Calculated properties

BaIn4Pd2Pt (R-3m, rhombohedral) was studied in r2SCAN, where its Fermi-level density of states g(EF) in the presence of SOC equals 0.36 per eV per atom.

Within r2SCAN, HfNi5P (P4/mmm) is found to have a Fermi-level density of states g(EF) in the presence of SOC of 0.53 per eV per atom and a SOC-corrected cohesive energy of 5.11 eV/atom.

Within r2SCAN, AcGa3Sr (Cmcm, orthorhombic) is found to have a Fermi-level density of states g(EF) in the presence of SOC of 0.55 per eV per atom.

Within r2SCAN, Sc4Se3Sn (I4/mmm, tetragonal) is found to have a Fermi-level density of states g(EF) in the presence of SOC of 0.44 per eV per atom.

PdPtZn (I4mm, tetragonal) was studied in r2SCAN, where its Fermi-level density of states g(EF) in the presence of SOC equals 0.36 per eV per atom.

BaMg3Sn3 (P21/m, monoclinic) was studied in r2SCAN, where its Fermi-level density of states g(EF) in the presence of SOC equals 0.17 per eV per atom.

Within r2SCAN, GaMg14Sb (Amm2, orthorhombic) is found to have a Fermi-level density of states g(EF) in the presence of SOC of 0.33 per eV per atom.

Within r2SCAN, LaTaSe3 (C2/m) is found to have a Fermi-level density of states g(EF) in the presence of SOC of 0.33 per eV per atom.

Within r2SCAN, TaNiB2 (Pnma) is found to have a Fermi-level density of states g(EF) in the presence of SOC of 0.21 per eV per atom and a SOC-corrected cohesive energy of 6.79 eV/atom.

BiMg5Rh4 (P4/mmm, tetragonal) was studied in r2SCAN, where its Fermi-level density of states g(EF) in the presence of SOC equals 0.46 per eV per atom.

Within r²SCAN+rVV10, Ba2BiPd2 (Immm, orthorhombic) is found to have a Fermi-level density of states g(EF) in the presence of SOC of 0.47 per eV per atom.

Rb2InNp3O12 (C2/m) was studied in r2SCAN, where its Fermi-level density of states g(EF) in the presence of SOC equals 0.54 per eV per atom.

Within r2SCAN, La3Pt2Rh7 (R-3m, rhombohedral) is found to have a Fermi-level density of states g(EF) in the presence of SOC of 0.74 per eV per atom and a SOC-corrected cohesive energy of 5.55 eV/atom.

CeK2S4Tl (P2/m, monoclinic) was studied in r²SCAN+rVV10, where its Fermi-level density of states g(EF) in the presence of SOC equals 0.75 per eV per atom.

Within r2SCAN, As2C2Hf3V (P3m1, trigonal) is found to have a Fermi-level density of states g(EF) in the presence of SOC of 0.39 per eV per atom.

BiHfS3 (Pnma) was studied in r²SCAN+rVV10, where its Fermi-level density of states g(EF) in the presence of SOC equals 0.34 per eV per atom.

Within r2SCAN, C3Hf4P3Ti2 (C2/c, monoclinic) is found to have a Fermi-level density of states g(EF) in the presence of SOC of 0.46 per eV per atom and a SOC-corrected cohesive energy of 6.71 eV/atom.

HfRu3Zr2 (P4/mmm, tetragonal) was studied in r2SCAN, where its Fermi-level density of states g(EF) in the presence of SOC equals 0.22 per eV per atom and its SOC-corrected cohesive energy equals 6.69 eV/atom.

Within r2SCAN, Ta2MoB2 (P4/mbm) is found to have a Fermi-level density of states g(EF) in the presence of SOC of 0.20 per eV per atom.

Within r2SCAN, Mn3Ta5 (P4/mmm, tetragonal) is found to have a Fermi-level density of states g(EF) in the presence of SOC of 0.30 per eV per atom and a SOC-corrected cohesive energy of 6.01 eV/atom.

SnTi6W (Amm2, orthorhombic) was studied in r2SCAN, where its Fermi-level density of states g(EF) in the presence of SOC equals 0.89 per eV per atom.

PdSn3 (Cmcm, orthorhombic) was studied in r2SCAN, where its Fermi-level density of states g(EF) in the presence of SOC equals 0.44 per eV per atom.

Ag3AuCa2Ga4 (P-4m2, tetragonal) was studied in r2SCAN, where its Fermi-level density of states g(EF) in the presence of SOC equals 0.40 per eV per atom.

HgSeSn (Cmme, orthorhombic) was studied in r²SCAN+rVV10, where its Fermi-level density of states g(EF) in the presence of SOC equals 0.13 per eV per atom.